compound  space group  method  magnetic moment [μB per atom]
Al2CdMn  I4/mmm  GGA-PBEsol  0.00
Cs2KCrBrCl5  I4mm  GGA-PBEsol  0.30
Cr5MgTe8  F-43m  GGA-PBEsol  1.14
Ti3VCo4  P4/mmm  GGA-PBEsol  0.52